Simulation summary

r²SCAN predicts that the (110) facet of Ag2AlSc2 (space group Cmmm) (8.4 Å slab) has a DOS within ~0.2 eV of E_F of 0.862 states/eV per atom.
BEEF-vdW predicts that a film with its surfaces parallel to the (11-20) planes of Ag2CSc2 (thickness ≈ 10 Å, indices referred to the ordered cell) has a DOS within ~0.2 eV of E_F of 0.536 states/eV per atom.
GGA-PBEsol predicts that the (100) facet of Ni2Pd5 (space group I4/mmm) (6.7 Å slab) has a DOS within ~0.2 eV of E_F of 1.815 states/eV per atom, a spin polarisation in the vicinity of the Fermi level of -39.05 % and a maximum local spin moment of 0.924 μB.
SOGGA predicts that the (100) facet of Cu2Si2Sr (space group I4/mmm) (6.2 Å slab) (remark: doubtful) has a DOS within ~0.2 eV of E_F of 0.474 states/eV per atom.
GGA-PBEsol gives the (110) facet of AgCaSr (space group C2/m) (12.1 Å slab) a DOS within ~0.2 eV of E_F of 0.779 states/eV per atom.
MGGAC gives the (100) facet of GaNi2V (space group I4/mmm) (7.8 Å slab) a DOS within ~0.2 eV of E_F of 0.923 states/eV per atom.
HSE06 predicts that Ga3Pd (space group Cmcm) has a DOS within ~0.2 eV of E_F of 0.201 states/eV per atom.
r²SCAN gives PtSc3Si2Zn3 (space group P-62m) a DOS within ~0.2 eV of E_F of 0.361 states/eV per atom.
r²SCAN gives a film with its surfaces parallel to the (010) planes of NbPTa2 (approximately 14 Å thick, indexed in the ordered unit cell, with V on the outermost Nb sites) a DOS within ~0.2 eV of E_F of 0.713 states/eV per atom.
r²SCAN+SOC gives NbRu3Ti2 (space group P4/mmm) a DOS within ~0.2 eV of E_F of 0.523 states/eV per atom.
GGA-PBEsol gives the (100) facet of AuTaW (space group P4/nmm) (6.6 Å slab) a DOS within ~0.2 eV of E_F of 0.771 states/eV per atom.
MS-PBEl predicts that the (110) facet of BiCaPd (space group F-43m) (7.1 Å slab) has a DOS within ~0.2 eV of E_F of 0.769 states/eV per atom.
HSE12 predicts that a (001) film of TaNb2 (about 10 Å thick) has a DOS within ~0.2 eV of E_F of 0.571 states/eV per atom.
GGA-PBEsol predicts that BMnSi (space group P21/m) has a DOS within ~0.2 eV of E_F of 0.177 states/eV per atom.
GGA-PBEsol gives the (100) facet of AuBaIn2Si (space group I4mm) (9.2 Å slab) a DOS within ~0.2 eV of E_F of 0.672 states/eV per atom.
r²SCAN+rVV10 predicts that RuCo2Ag (space group P3m1) has a DOS within ~0.2 eV of E_F of 0.766 states/eV per atom, an average Fermi velocity of 3.573 10⁵ m/s, a spin polarisation in the vicinity of the Fermi level of -26.86 % and a maximum local spin moment of 1.998 μB.
GGA-PBEsol gives the (100) facet of AgAu2Pd3Sn6 (space group C2/m) (6.6 Å slab) a DOS within ~0.2 eV of E_F of 0.446 states/eV per atom.
r²SCAN predicts that the (110) facet of Pt3Sb2 (space group Ibam) (11.1 Å slab) has a DOS within ~0.2 eV of E_F of 0.416 states/eV per atom.
HISS predicts that the (110) facet of CoRuSc2 (space group P4/mmm) (4.4 Å slab) has a DOS within ~0.2 eV of E_F of 0.311 states/eV per atom and a spin polarisation in the vicinity of the Fermi level of -13.14 %.
HSE06 gives a film with its surfaces parallel to the (110) planes of Pd2Sc3Zn (~9 Å thick) a DOS within ~0.2 eV of E_F of 0.570 states/eV per atom.
SG4 predicts that the (001) facet of NbNiSi (space group Pnma) (10.5 Å slab) has a DOS within ~0.2 eV of E_F of 0.804 states/eV per atom.
GGA-PBEsol gives InPdTiZr (space group P4mm) a DOS within ~0.2 eV of E_F of 0.990 states/eV per atom, an average Fermi velocity of 2.782 10⁵ m/s, a Hill shear modulus of 45.34 GPa, a VRH-averaged elastic modulus E of 121.1 GPa, a c11 of 155.2 GPa and a c12 of 88.85 GPa.
HSE06 predicts that the (100) facet of AgCu7 (space group I4/mmm) (3.7 Å slab) (remark: doubtful) has a DOS within ~0.2 eV of E_F of 0.134 states/eV per atom.
GGA-PBEsol predicts that the (11-20) surface of InAu2Sb (space group P-6m2) (8.6 Å film) (remark: doubtful) has a DOS within ~0.2 eV of E_F of 0.495 states/eV per atom.
EV93 gives the (001) facet of HfN4Ti4 (space group I4/m) (6.3 Å slab) a DOS within ~0.2 eV of E_F of 0.406 states/eV per atom.
GGA-PBEsol predicts that a (001) film of CrIr2 (about 8 Å thick ({0001} on the underlying hexagonal axes), with Pd for the outermost Ir) has a DOS within ~0.2 eV of E_F of 1.025 states/eV per atom, a spin polarisation in the vicinity of the Fermi level of 0.93 % and a maximum local spin moment of 2.163 μB.
r²SCAN+D3(BJ)+SOC gives Hf2MoPd (space group Fm-3m) a DOS within ~0.2 eV of E_F of 0.369 states/eV per atom and an average Fermi velocity of 4.315 10⁵ m/s.
HSE06 predicts that the (10-10) facet of Ga3PtSn2Y3 (space group P-62m) (12.5 Å slab) (remark: doubtful) has a DOS within ~0.2 eV of E_F of 0.247 states/eV per atom.
r²SCAN predicts that the (010) facet of AlPt4Sc2Si (space group Amm2) (7.1 Å slab) has a DOS within ~0.2 eV of E_F of 0.427 states/eV per atom.
r²SCAN gives the (10-11) facet of Ag3Cu2 (space group R-3m) (12.0 Å slab) a DOS within ~0.2 eV of E_F of 0.287 states/eV per atom.
HISS predicts that the (101) surface of La3Ti2N6 (space group I4/mmm) (3.9 Å film) has a DOS within ~0.2 eV of E_F of 0.329 states/eV per atom.
HISS gives the (110) facet of GaHf5Mn4 (space group P4/mmm) (8.9 Å slab) a DOS within ~0.2 eV of E_F of 0.442 states/eV per atom, a spin polarisation in the vicinity of the Fermi level of -24.59 % and a maximum local spin moment of 4.152 μB.